Relaxed structures from a DFT study of these cases:
- a 2-atom Nb cluster on bare AlN(10-10)
- a single Nb adatom on bare AlN(10-10)
- a 3-atom Nb cluster on bare AlN(10-10)
- a 4-atom Nb cluster on bare AlN(10-10)

They can include metastable forms and reference structures, such as a clean host or a free molecule. Learned potentials proposed many of the starting structures, and made any amorphous part.

A slab (Al48N48Nb3, net moment 1 μB), relaxed in r2SCAN+rVV10 with the first 48 atoms held:
99
Lattice="10.556 0 0 -4.6852 8.7729 0 0 0 27.4" pbc="T T F"
N 8.3 0.931 2
N 0.482 2.393 2
N 3.22 3.856 2
N 5.958 5.318 2
N -1.861 6.78 2
N 0.877 8.242 2
Al 1.306 0.851 2.201
Al 4.044 2.313 2.201
Al 6.782 3.775 2.201
Al -1.037 5.237 2.201
Al 1.701 6.699 2.201
Al 4.439 8.161 2.201
Al 6.656 0.716 2.763
N 3.024 0.928 2.84
Al -1.162 2.178 2.763
N 5.762 2.39 2.84
Al 1.576 3.64 2.763
N -2.057 3.853 2.84
Al 4.313 5.102 2.763
N 0.681 5.315 2.84
Al -3.505 6.564 2.763
N 3.419 6.777 2.84
Al -0.767 8.026 2.763
N -4.399 8.239 2.84
N 6.92 0.221 4.64
N -0.898 1.683 4.64
N 1.84 3.146 4.64
N 4.577 4.608 4.64
N -3.241 6.07 4.64
N -0.503 7.532 4.64
Al -0.01 0.019 4.68
Al 2.728 1.482 4.68
Al 5.466 2.944 4.68
Al -2.352 4.406 4.68
Al 0.386 5.868 4.68
Al 3.124 7.33 4.68
Al 5.277 0.003 5.512
N 1.644 0.218 5.535
Al 8.015 1.465 5.512
N 4.381 1.681 5.535
Al 0.197 2.927 5.512
N 7.119 3.143 5.535
Al 2.935 4.389 5.512
N -0.699 4.605 5.535
Al 5.672 5.852 5.512
N 2.039 6.067 5.535
Al -2.146 7.314 5.512
N 4.776 7.529 5.535
N 8.312 0.958 7.305
Al 4.072 2.196 7.311
Al 6.863 3.687 7.311
N 3.192 3.868 7.303
N 5.962 5.347 7.303
Al 1.735 6.579 7.319
Al 4.52 8.066 7.319
N 0.849 8.249 7.307
Al 1.365 0.733 7.381
N 0.47 2.423 7.368
Al -0.972 5.12 7.383
N -1.878 6.804 7.368
Al 6.647 0.741 8.119
N 5.761 2.392 8.089
Al 4.292 5.142 8.136
N 3.406 6.801 8.122
Al 9.364 2.195 8.247
Al -0.768 8.06 8.24
N 3.024 0.964 8.267
Al 1.584 3.682 8.256
N 8.469 3.871 8.268
N 0.683 5.357 8.278
Al 7.011 6.579 8.255
N 6.123 8.26 8.275
Al 5.46 2.962 9.792
N 6.933 0.208 9.875
N 4.589 4.583 9.851
Al 3.126 7.33 9.862
Al 2.735 1.465 10.134
N 9.618 1.648 10.111
N 1.878 3.157 10.106
Al 8.211 4.38 10.138
N 7.288 6.039 10.102
N -0.45 7.544 10.114
Al 0.437 5.838 10.159
Al 5.857 8.738 10.156
Al 0.145 3.023 10.721
Al -2.2 7.407 10.717
Al 5.358 0.101 10.845
N 1.655 0.191 10.893
Al 7.903 1.431 10.914
N 4.462 1.732 10.873
N 7.023 3.096 10.88
N -0.684 4.582 10.895
N 2.145 6.115 10.923
N 4.687 7.461 10.908
Al 3.073 4.386 10.998
Al 5.605 5.734 10.993
Nb 5.538 2.8 12.39
Nb 3.489 6.672 12.462
Nb 4.521 4.733 13.376

A slab (Al48N48Nb3, net moment 1 μB), relaxed in r2SCAN+rVV10 with the first 48 atoms held:
99
Lattice="10.556 0 0 -4.6852 8.7729 0 0 0 27.4" pbc="T T F"
N 8.3 0.931 2
N 0.482 2.393 2
N 3.22 3.856 2
N 5.958 5.318 2
N -1.861 6.78 2
N 0.877 8.242 2
Al 1.306 0.851 2.201
Al 4.044 2.313 2.201
Al 6.782 3.775 2.201
Al -1.037 5.237 2.201
Al 1.701 6.699 2.201
Al 4.439 8.161 2.201
Al 6.656 0.716 2.763
N 3.024 0.928 2.84
Al -1.162 2.178 2.763
N 5.762 2.39 2.84
Al 1.576 3.64 2.763
N -2.057 3.853 2.84
Al 4.313 5.102 2.763
N 0.681 5.315 2.84
Al -3.505 6.564 2.763
N 3.419 6.777 2.84
Al -0.767 8.026 2.763
N -4.399 8.239 2.84
N 6.92 0.221 4.64
N -0.898 1.683 4.64
N 1.84 3.146 4.64
N 4.577 4.608 4.64
N -3.241 6.07 4.64
N -0.503 7.532 4.64
Al -0.01 0.019 4.68
Al 2.728 1.482 4.68
Al 5.466 2.944 4.68
Al -2.352 4.406 4.68
Al 0.386 5.868 4.68
Al 3.124 7.33 4.68
Al 5.277 0.003 5.512
N 1.644 0.218 5.535
Al 8.015 1.465 5.512
N 4.381 1.681 5.535
Al 0.197 2.927 5.512
N 7.119 3.143 5.535
Al 2.935 4.389 5.512
N -0.699 4.605 5.535
Al 5.672 5.852 5.512
N 2.039 6.067 5.535
Al -2.146 7.314 5.512
N 4.776 7.529 5.535
Al 1.375 0.749 7.332
N 8.284 0.95 7.307
N 0.477 2.418 7.307
Al 6.833 3.653 7.335
N 3.204 3.876 7.333
Al -0.964 5.126 7.335
N 5.941 5.327 7.32
N -1.859 6.799 7.32
Al 4.485 8.048 7.333
N 0.868 8.265 7.334
Al 4.107 2.198 7.366
Al 1.76 6.582 7.367
Al -3.518 6.589 8.145
Al 6.65 0.757 8.205
N 3.004 0.949 8.244
Al -1.178 2.208 8.172
Al 1.545 3.667 8.206
N -2.072 3.883 8.189
Al 4.292 5.132 8.194
N 3.412 6.805 8.245
Al -0.781 8.06 8.194
N -4.399 8.239 8.159
N 5.758 2.429 8.253
N 0.651 5.338 8.254
N -0.871 1.635 9.905
N 6.917 0.214 10.021
N 1.848 3.144 10.021
Al 8.209 4.39 9.984
N -3.239 6.068 9.991
Al -4.678 8.761 9.952
Al 2.737 1.475 10.126
Al 5.514 2.916 10.139
N 4.603 4.598 10.052
Al 0.383 5.812 10.141
Al 3.125 7.32 10.128
N -0.509 7.505 10.054
Al 5.218 0.12 10.688
Al 2.871 4.504 10.688
Al 5.61 5.996 10.669
Al -2.232 7.447 10.669
Al 8.013 1.49 10.846
Al 0.18 2.94 10.849
N 1.596 0.216 10.894
N 4.395 1.672 10.878
N 7.187 3.172 10.936
N -0.763 4.561 10.933
N 2.04 6.051 10.878
N 4.807 7.567 10.894
Nb -0.547 1.023 12.517
Nb -1.787 3.354 12.609
Nb 9.457 2.007 14.565

A slab (Al48N48Nb3, net moment 1 μB), relaxed in PBEsol with the first 48 atoms held:
99
Lattice="10.556 0 0 -4.6852 8.7729 0 0 0 27.4" pbc="T T F"
N 8.3 0.931 2
N 0.482 2.393 2
N 3.22 3.856 2
N 5.958 5.318 2
N -1.861 6.78 2
N 0.877 8.242 2
Al 1.306 0.851 2.201
Al 4.044 2.313 2.201
Al 6.782 3.775 2.201
Al -1.037 5.237 2.201
Al 1.701 6.699 2.201
Al 4.439 8.161 2.201
Al 6.656 0.716 2.763
N 3.024 0.928 2.84
Al -1.162 2.178 2.763
N 5.762 2.39 2.84
Al 1.576 3.64 2.763
N -2.057 3.853 2.84
Al 4.313 5.102 2.763
N 0.681 5.315 2.84
Al -3.505 6.564 2.763
N 3.419 6.777 2.84
Al -0.767 8.026 2.763
N -4.399 8.239 2.84
N 6.92 0.221 4.64
N -0.898 1.683 4.64
N 1.84 3.146 4.64
N 4.577 4.608 4.64
N -3.241 6.07 4.64
N -0.503 7.532 4.64
Al -0.01 0.019 4.68
Al 2.728 1.482 4.68
Al 5.466 2.944 4.68
Al -2.352 4.406 4.68
Al 0.386 5.868 4.68
Al 3.124 7.33 4.68
Al 5.277 0.003 5.512
N 1.644 0.218 5.535
Al 8.015 1.465 5.512
N 4.381 1.681 5.535
Al 0.197 2.927 5.512
N 7.119 3.143 5.535
Al 2.935 4.389 5.512
N -0.699 4.605 5.535
Al 5.672 5.852 5.512
N 2.039 6.067 5.535
Al -2.146 7.314 5.512
N 4.776 7.529 5.535
N 8.314 0.96 7.308
Al 4.069 2.195 7.315
Al 6.865 3.689 7.315
N 3.189 3.869 7.308
N 5.963 5.351 7.307
Al 1.734 6.577 7.324
Al 4.522 8.066 7.324
N 0.846 8.247 7.309
Al 1.366 0.731 7.391
N 0.469 2.424 7.377
Al -0.971 5.12 7.391
N -1.879 6.807 7.377
Al 6.646 0.737 8.12
N 5.761 2.39 8.09
Al 4.293 5.14 8.144
N 3.406 6.801 8.131
N 3.025 0.966 8.285
Al 9.364 2.193 8.262
Al 1.586 3.68 8.273
N 8.468 3.872 8.284
N 0.683 5.358 8.293
Al 7.011 6.578 8.273
Al -0.764 8.059 8.261
N 6.12 8.262 8.293
Al 5.459 2.957 9.796
N 6.928 0.211 9.877
N 4.59 4.582 9.861
Al 3.123 7.332 9.874
N 9.609 1.643 10.139
N 1.882 3.158 10.126
N 7.282 6.04 10.124
N -0.443 7.549 10.138
Al 2.741 1.461 10.155
Al 8.214 4.382 10.154
Al 0.439 5.837 10.175
Al 5.857 8.732 10.175
Al 0.146 3.022 10.741
Al -2.198 7.408 10.74
Al 5.378 0.093 10.904
N 1.651 0.196 10.928
Al 7.885 1.428 10.922
N 4.468 1.741 10.917
N 7.019 3.105 10.916
N -0.685 4.587 10.927
N 4.676 7.466 10.949
Al 3.081 4.375 11.038
Al 5.605 5.72 11.036
N 2.146 6.119 10.952
Nb 5.517 2.853 12.375
Nb 3.475 6.678 12.462
Nb 4.5 4.757 13.369

A slab (Al48N48Nb3, net moment 1 μB), relaxed in rev-vdW-DF2 with the first 48 atoms held:
99
Lattice="10.556 0 0 -4.6852 8.7729 0 0 0 27.4" pbc="T T F"
N 8.3 0.931 2
N 0.482 2.393 2
N 3.22 3.856 2
N 5.958 5.318 2
N -1.861 6.78 2
N 0.877 8.242 2
Al 1.306 0.851 2.201
Al 4.044 2.313 2.201
Al 6.782 3.775 2.201
Al -1.037 5.237 2.201
Al 1.701 6.699 2.201
Al 4.439 8.161 2.201
Al 6.656 0.716 2.763
N 3.024 0.928 2.84
Al -1.162 2.178 2.763
N 5.762 2.39 2.84
Al 1.576 3.64 2.763
N -2.057 3.853 2.84
Al 4.313 5.102 2.763
N 0.681 5.315 2.84
Al -3.505 6.564 2.763
N 3.419 6.777 2.84
Al -0.767 8.026 2.763
N -4.399 8.239 2.84
N 6.92 0.221 4.64
N -0.898 1.683 4.64
N 1.84 3.146 4.64
N 4.577 4.608 4.64
N -3.241 6.07 4.64
N -0.503 7.532 4.64
Al -0.01 0.019 4.68
Al 2.728 1.482 4.68
Al 5.466 2.944 4.68
Al -2.352 4.406 4.68
Al 0.386 5.868 4.68
Al 3.124 7.33 4.68
Al 5.277 0.003 5.512
N 1.644 0.218 5.535
Al 8.015 1.465 5.512
N 4.381 1.681 5.535
Al 0.197 2.927 5.512
N 7.119 3.143 5.535
Al 2.935 4.389 5.512
N -0.699 4.605 5.535
Al 5.672 5.852 5.512
N 2.039 6.067 5.535
Al -2.146 7.314 5.512
N 4.776 7.529 5.535
N 8.313 0.96 7.315
Al 4.07 2.194 7.322
Al 6.865 3.687 7.322
N 3.19 3.869 7.314
N 5.962 5.35 7.314
Al 1.735 6.576 7.33
Al 4.523 8.064 7.331
N 0.847 8.248 7.315
Al 1.366 0.731 7.396
N 0.469 2.424 7.38
Al -0.971 5.12 7.396
N -1.879 6.807 7.38
Al 6.646 0.737 8.136
N 5.761 2.392 8.108
N 3.407 6.8 8.143
Al 4.294 5.137 8.161
N 3.024 0.966 8.296
Al 9.366 2.193 8.272
Al 1.585 3.679 8.283
N 8.468 3.873 8.295
N 0.682 5.357 8.304
Al 7.013 6.577 8.283
Al -0.766 8.058 8.269
N 6.122 8.262 8.304
Al 5.461 2.953 9.82
N 6.928 0.211 9.9
N 4.59 4.582 9.887
Al 3.124 7.329 9.889
N 1.88 3.157 10.142
N 7.283 6.04 10.14
N -0.448 7.545 10.149
Al 2.742 1.462 10.175
N 9.614 1.645 10.151
Al 8.212 4.381 10.174
Al 0.437 5.837 10.192
Al 5.857 8.735 10.192
Al 0.149 3.018 10.779
Al -2.196 7.403 10.777
Al 5.372 0.085 10.925
N 1.652 0.195 10.948
Al 7.894 1.427 10.947
N 4.47 1.735 10.935
N 7.023 3.1 10.934
N -0.685 4.585 10.948
N 2.146 6.118 10.964
N 4.678 7.466 10.961
Al 3.073 4.38 11.059
Al 5.605 5.729 11.057
Nb 5.52 2.851 12.422
Nb 3.467 6.696 12.505
Nb 4.495 4.768 13.422

A slab (Al48N48Nb3, net moment 1 μB), relaxed in PBEsol with the first 48 atoms held:
99
Lattice="10.556 0 0 -4.6852 8.7729 0 0 0 27.4" pbc="T T F"
N 8.3 0.931 2
N 0.482 2.393 2
N 3.22 3.856 2
N 5.958 5.318 2
N -1.861 6.78 2
N 0.877 8.242 2
Al 1.306 0.851 2.201
Al 4.044 2.313 2.201
Al 6.782 3.775 2.201
Al -1.037 5.237 2.201
Al 1.701 6.699 2.201
Al 4.439 8.161 2.201
Al 6.656 0.716 2.763
N 3.024 0.928 2.84
Al -1.162 2.178 2.763
N 5.762 2.39 2.84
Al 1.576 3.64 2.763
N -2.057 3.853 2.84
Al 4.313 5.102 2.763
N 0.681 5.315 2.84
Al -3.505 6.564 2.763
N 3.419 6.777 2.84
Al -0.767 8.026 2.763
N -4.399 8.239 2.84
N 6.92 0.221 4.64
N -0.898 1.683 4.64
N 1.84 3.146 4.64
N 4.577 4.608 4.64
N -3.241 6.07 4.64
N -0.503 7.532 4.64
Al -0.01 0.019 4.68
Al 2.728 1.482 4.68
Al 5.466 2.944 4.68
Al -2.352 4.406 4.68
Al 0.386 5.868 4.68
Al 3.124 7.33 4.68
Al 5.277 0.003 5.512
N 1.644 0.218 5.535
Al 8.015 1.465 5.512
N 4.381 1.681 5.535
Al 0.197 2.927 5.512
N 7.119 3.143 5.535
Al 2.935 4.389 5.512
N -0.699 4.605 5.535
Al 5.672 5.852 5.512
N 2.039 6.067 5.535
Al -2.146 7.314 5.512
N 4.776 7.529 5.535
Al 1.375 0.748 7.339
N 8.281 0.95 7.309
N 0.477 2.42 7.309
Al 6.833 3.652 7.341
N 3.204 3.877 7.339
Al -0.963 5.127 7.341
N 5.939 5.327 7.324
N -1.858 6.8 7.324
Al 4.486 8.046 7.339
N 0.868 8.267 7.339
Al 4.109 2.196 7.375
Al 1.762 6.58 7.375
Al 6.651 0.756 8.217
Al -1.18 2.21 8.172
Al 1.545 3.667 8.217
N -2.075 3.886 8.203
Al 4.294 5.13 8.209
Al -3.516 6.584 8.156
Al -0.78 8.058 8.208
N -4.398 8.236 8.171
N 3.002 0.95 8.263
N 5.758 2.431 8.272
N 0.65 5.34 8.271
N 3.413 6.807 8.263
N -0.873 1.636 9.899
N 6.916 0.214 10.036
N 1.848 3.145 10.035
Al -2.342 4.387 10.008
N -3.24 6.068 10.008
Al -4.679 8.763 9.966
Al 2.736 1.474 10.147
N 4.606 4.598 10.071
Al 3.125 7.32 10.147
N -0.511 7.503 10.07
Al 5.519 2.913 10.162
Al 0.382 5.807 10.161
Al 5.215 0.123 10.705
Al 2.87 4.508 10.705
Al 5.607 6.005 10.689
Al -2.237 7.453 10.689
N 1.585 0.227 10.94
Al 8.023 1.484 10.861
N 4.39 1.677 10.916
Al 0.176 2.932 10.859
N 2.036 6.058 10.915
N 4.802 7.583 10.94
N 7.19 3.172 10.977
N -0.763 4.562 10.976
Nb -0.534 1.008 12.505
Nb -1.775 3.33 12.613
Nb 9.499 1.974 14.551

A slab (Al48N48Nb3, net moment 1 μB), relaxed in rev-vdW-DF2 with the first 48 atoms held:
99
Lattice="10.556 0 0 -4.6852 8.7729 0 0 0 27.4" pbc="T T F"
N 8.3 0.931 2
N 0.482 2.393 2
N 3.22 3.856 2
N 5.958 5.318 2
N -1.861 6.78 2
N 0.877 8.242 2
Al 1.306 0.851 2.201
Al 4.044 2.313 2.201
Al 6.782 3.775 2.201
Al -1.037 5.237 2.201
Al 1.701 6.699 2.201
Al 4.439 8.161 2.201
Al 6.656 0.716 2.763
N 3.024 0.928 2.84
Al -1.162 2.178 2.763
N 5.762 2.39 2.84
Al 1.576 3.64 2.763
N -2.057 3.853 2.84
Al 4.313 5.102 2.763
N 0.681 5.315 2.84
Al -3.505 6.564 2.763
N 3.419 6.777 2.84
Al -0.767 8.026 2.763
N -4.399 8.239 2.84
N 6.92 0.221 4.64
N -0.898 1.683 4.64
N 1.84 3.146 4.64
N 4.577 4.608 4.64
N -3.241 6.07 4.64
N -0.503 7.532 4.64
Al -0.01 0.019 4.68
Al 2.728 1.482 4.68
Al 5.466 2.944 4.68
Al -2.352 4.406 4.68
Al 0.386 5.868 4.68
Al 3.124 7.33 4.68
Al 5.277 0.003 5.512
N 1.644 0.218 5.535
Al 8.015 1.465 5.512
N 4.381 1.681 5.535
Al 0.197 2.927 5.512
N 7.119 3.143 5.535
Al 2.935 4.389 5.512
N -0.699 4.605 5.535
Al 5.672 5.852 5.512
N 2.039 6.067 5.535
Al -2.146 7.314 5.512
N 4.776 7.529 5.535
Al 1.376 0.746 7.346
N 8.28 0.95 7.315
N 0.478 2.42 7.315
Al 6.833 3.652 7.347
N 3.205 3.877 7.345
Al -0.963 5.126 7.347
N 5.94 5.328 7.33
N -1.859 6.801 7.331
Al 4.486 8.046 7.346
N 0.867 8.266 7.344
Al 4.109 2.196 7.38
Al 1.762 6.579 7.381
Al 6.65 0.753 8.229
Al -1.178 2.207 8.184
Al 1.547 3.666 8.23
N -2.073 3.885 8.213
Al 4.295 5.13 8.221
Al -3.517 6.587 8.171
Al -0.78 8.057 8.221
N -4.4 8.24 8.189
N 3.004 0.95 8.273
N 5.758 2.43 8.282
N 0.65 5.339 8.284
N 3.412 6.806 8.274
N -0.875 1.64 9.921
Al -2.34 4.386 10.02
N -3.238 6.065 10.024
Al -4.679 8.764 9.994
N 6.918 0.211 10.053
N 1.847 3.142 10.054
N 4.606 4.596 10.087
N -0.508 7.501 10.088
Al 2.738 1.471 10.163
Al 5.518 2.912 10.178
Al 0.383 5.805 10.181
Al 3.126 7.315 10.164
Al 5.221 0.114 10.744
Al 2.874 4.497 10.744
Al 5.614 5.993 10.728
Al -2.23 7.441 10.728
Al 8.025 1.48 10.884
N 4.394 1.672 10.934
Al 0.178 2.925 10.893
N 2.039 6.051 10.936
N 1.594 0.219 10.952
N 7.191 3.169 10.987
N -0.762 4.558 10.996
N 4.803 7.573 10.954
Nb 10 1.019 12.596
Nb 8.761 3.341 12.654
Nb 9.441 2.001 14.643

A slab (Al48N48Nb4, net moment 2 μB), relaxed in r2SCAN+rVV10 with the first 48 atoms held:
100
Lattice="10.556 0 0 -4.6852 8.7729 0 0 0 27.4" pbc="T T F"
N 8.3 0.931 2
N 0.482 2.393 2
N 3.22 3.856 2
N 5.958 5.318 2
N -1.861 6.78 2
N 0.877 8.242 2
Al 1.306 0.851 2.201
Al 4.044 2.313 2.201
Al 6.782 3.775 2.201
Al -1.037 5.237 2.201
Al 1.701 6.699 2.201
Al 4.439 8.161 2.201
Al 6.656 0.716 2.763
N 3.024 0.928 2.84
Al -1.162 2.178 2.763
N 5.762 2.39 2.84
Al 1.576 3.64 2.763
N -2.057 3.853 2.84
Al 4.313 5.102 2.763
N 0.681 5.315 2.84
Al -3.505 6.564 2.763
N 3.419 6.777 2.84
Al -0.767 8.026 2.763
N -4.399 8.239 2.84
N 6.92 0.221 4.64
N -0.898 1.683 4.64
N 1.84 3.146 4.64
N 4.577 4.608 4.64
N -3.241 6.07 4.64
N -0.503 7.532 4.64
Al -0.01 0.019 4.68
Al 2.728 1.482 4.68
Al 5.466 2.944 4.68
Al -2.352 4.406 4.68
Al 0.386 5.868 4.68
Al 3.124 7.33 4.68
Al 5.277 0.003 5.512
N 1.644 0.218 5.535
Al 8.015 1.465 5.512
N 4.381 1.681 5.535
Al 0.197 2.927 5.512
N 7.119 3.143 5.535
Al 2.935 4.389 5.512
N -0.699 4.605 5.535
Al 5.672 5.852 5.512
N 2.039 6.067 5.535
Al -2.146 7.314 5.512
N 4.776 7.529 5.535
Al 1.35 0.738 7.326
Al 4.113 2.213 7.328
N 0.46 2.406 7.303
N 3.223 3.882 7.303
Al -0.995 5.122 7.32
Al 1.773 6.601 7.321
N -1.88 6.795 7.313
N 0.876 8.267 7.314
N 8.29 0.958 7.355
Al 6.851 3.664 7.365
N 5.941 5.342 7.355
Al 4.491 8.041 7.362
N 0.671 5.333 8.137
Al 6.631 0.734 8.224
N 3.013 0.947 8.161
Al -1.155 2.223 8.235
N 5.747 2.413 8.239
Al 1.563 3.664 8.153
Al 4.273 5.12 8.235
Al -3.504 6.594 8.226
Al -0.789 8.066 8.154
N -4.412 8.261 8.235
N -2.052 3.894 8.264
N 3.382 6.796 8.265
Al 2.722 1.49 9.938
N 1.853 3.126 9.877
Al 0.385 5.86 9.877
N -0.491 7.515 9.924
N 6.903 0.179 10.079
N -0.868 1.69 10.075
Al 5.508 2.948 10.077
Al -2.296 4.372 10.142
N 4.557 4.587 10.074
N -3.19 6.064 10.081
Al 3.123 7.266 10.14
Al 5.825 8.757 10.065
Al 7.964 1.56 10.699
Al 5.627 5.944 10.699
N 1.657 0.221 10.805
N 4.359 1.667 10.818
N 7.142 3.121 10.887
N -0.595 4.622 10.924
N 1.96 6.002 10.926
Al -2.085 7.369 10.886
N 4.783 7.494 10.888
Al 0.519 8.767 10.871
Al 0.328 2.915 10.981
Al 2.883 4.27 10.984
Nb 0.738 5.237 12.455
Nb 1.704 0.692 12.806
Nb 3.887 1.723 12.84
Nb 1.86 3.287 13.422

A slab (Al48N48Nb4, net moment 2 μB), relaxed in r2SCAN+rVV10 with the first 48 atoms held:
100
Lattice="10.556 0 0 -4.6852 8.7729 0 0 0 27.4" pbc="T T F"
N 8.3 0.931 2
N 0.482 2.393 2
N 3.22 3.856 2
N 5.958 5.318 2
N -1.861 6.78 2
N 0.877 8.242 2
Al 1.306 0.851 2.201
Al 4.044 2.313 2.201
Al 6.782 3.775 2.201
Al -1.037 5.237 2.201
Al 1.701 6.699 2.201
Al 4.439 8.161 2.201
Al 6.656 0.716 2.763
N 3.024 0.928 2.84
Al -1.162 2.178 2.763
N 5.762 2.39 2.84
Al 1.576 3.64 2.763
N -2.057 3.853 2.84
Al 4.313 5.102 2.763
N 0.681 5.315 2.84
Al -3.505 6.564 2.763
N 3.419 6.777 2.84
Al -0.767 8.026 2.763
N -4.399 8.239 2.84
N 6.92 0.221 4.64
N -0.898 1.683 4.64
N 1.84 3.146 4.64
N 4.577 4.608 4.64
N -3.241 6.07 4.64
N -0.503 7.532 4.64
Al -0.01 0.019 4.68
Al 2.728 1.482 4.68
Al 5.466 2.944 4.68
Al -2.352 4.406 4.68
Al 0.386 5.868 4.68
Al 3.124 7.33 4.68
Al 5.277 0.003 5.512
N 1.644 0.218 5.535
Al 8.015 1.465 5.512
N 4.381 1.681 5.535
Al 0.197 2.927 5.512
N 7.119 3.143 5.535
Al 2.935 4.389 5.512
N -0.699 4.605 5.535
Al 5.672 5.852 5.512
N 2.039 6.067 5.535
Al -2.146 7.314 5.512
N 4.776 7.529 5.535
N 8.293 0.954 7.309
Al 4.101 2.199 7.335
N 0.471 2.415 7.335
Al 6.844 3.664 7.335
N 3.207 3.871 7.32
N 5.952 5.337 7.32
Al 1.758 6.587 7.342
N -1.872 6.801 7.335
Al 4.501 8.052 7.343
N 0.862 8.26 7.309
Al 1.367 0.735 7.35
Al -0.975 5.122 7.35
Al 6.641 0.744 8.172
N 3.019 0.957 8.231
Al 9.367 2.195 8.202
N 5.748 2.417 8.207
Al 1.561 3.679 8.194
N 8.478 3.872 8.23
Al 4.293 5.141 8.169
N 0.668 5.34 8.231
Al 7.026 6.597 8.195
N 3.409 6.796 8.199
Al -0.767 8.059 8.203
N -4.413 8.264 8.231
N 6.934 0.194 9.925
N 9.663 1.658 10.024
Al 5.479 2.919 10.016
N 1.866 3.13 10.047
N 4.588 4.587 9.982
N 7.313 6.039 10.048
Al 3.138 7.303 10.046
N -0.485 7.514 10.025
Al 2.728 1.435 10.071
Al -2.313 4.381 10.07
Al 0.403 5.837 10.108
Al -4.679 8.759 10.108
Al 0.134 3.026 10.674
Al 2.902 4.508 10.741
Al 5.592 5.942 10.747
Al -2.193 7.421 10.674
N 1.662 0.197 10.878
Al 7.999 1.411 10.862
N 4.4 1.661 10.871
N 7.125 3.116 10.869
N -0.692 4.577 10.878
N 2.056 6.068 10.873
N 4.766 7.515 10.874
Al 0.646 8.76 10.862
Nb 4.76 1.687 12.916
Nb 6.907 2.837 12.913
Nb 6.986 0.106 13.156
Nb 6.369 1.267 15.064

A slab (Al48N48Nb4, net moment 2 μB), relaxed in PBEsol with the first 48 atoms held:
100
Lattice="10.556 0 0 -4.6852 8.7729 0 0 0 27.4" pbc="T T F"
N 8.3 0.931 2
N 0.482 2.393 2
N 3.22 3.856 2
N 5.958 5.318 2
N -1.861 6.78 2
N 0.877 8.242 2
Al 1.306 0.851 2.201
Al 4.044 2.313 2.201
Al 6.782 3.775 2.201
Al -1.037 5.237 2.201
Al 1.701 6.699 2.201
Al 4.439 8.161 2.201
Al 6.656 0.716 2.763
N 3.024 0.928 2.84
Al -1.162 2.178 2.763
N 5.762 2.39 2.84
Al 1.576 3.64 2.763
N -2.057 3.853 2.84
Al 4.313 5.102 2.763
N 0.681 5.315 2.84
Al -3.505 6.564 2.763
N 3.419 6.777 2.84
Al -0.767 8.026 2.763
N -4.399 8.239 2.84
N 6.92 0.221 4.64
N -0.898 1.683 4.64
N 1.84 3.146 4.64
N 4.577 4.608 4.64
N -3.241 6.07 4.64
N -0.503 7.532 4.64
Al -0.01 0.019 4.68
Al 2.728 1.482 4.68
Al 5.466 2.944 4.68
Al -2.352 4.406 4.68
Al 0.386 5.868 4.68
Al 3.124 7.33 4.68
Al 5.277 0.003 5.512
N 1.644 0.218 5.535
Al 8.015 1.465 5.512
N 4.381 1.681 5.535
Al 0.197 2.927 5.512
N 7.119 3.143 5.535
Al 2.935 4.389 5.512
N -0.699 4.605 5.535
Al 5.672 5.852 5.512
N 2.039 6.067 5.535
Al -2.146 7.314 5.512
N 4.776 7.529 5.535
Al 1.347 0.736 7.33
Al 4.116 2.213 7.332
N 0.456 2.407 7.308
N 3.225 3.884 7.308
Al -0.996 5.123 7.325
Al 1.774 6.601 7.326
N -1.882 6.796 7.316
N 0.878 8.269 7.316
N 8.287 0.96 7.363
Al 6.852 3.663 7.374
N 5.943 5.345 7.365
Al 4.489 8.039 7.368
N 0.672 5.33 8.147
Al 6.63 0.729 8.246
N 3.011 0.948 8.16
Al -1.157 2.224 8.249
Al 1.566 3.662 8.16
Al -3.499 6.595 8.247
Al -0.787 8.067 8.159
N 6.141 8.262 8.247
N 5.747 2.413 8.256
N -2.053 3.9 8.282
Al 4.276 5.119 8.251
N 3.38 6.797 8.28
Al 2.729 1.486 9.939
N 1.853 3.127 9.888
Al 0.388 5.864 9.888
N -0.485 7.516 9.924
N 6.895 0.172 10.106
N -0.869 1.698 10.094
Al 5.512 2.942 10.099
N 4.561 4.586 10.093
N -3.173 6.076 10.114
Al 5.811 8.752 10.077
Al -2.293 4.373 10.161
Al 3.121 7.259 10.157
Al 7.959 1.56 10.72
Al 5.634 5.946 10.717
N 1.645 0.226 10.807
N 4.352 1.665 10.834
N 7.144 3.129 10.923
Al -2.054 7.386 10.927
N 4.776 7.494 10.922
Al 0.509 8.751 10.926
Al 0.34 2.901 11.009
Al 2.902 4.241 11.014
N -0.593 4.633 10.969
N 1.963 5.99 10.957
Nb 0.755 5.218 12.446
Nb 1.699 0.725 12.764
Nb 3.859 1.664 12.843
Nb 1.856 3.34 13.427
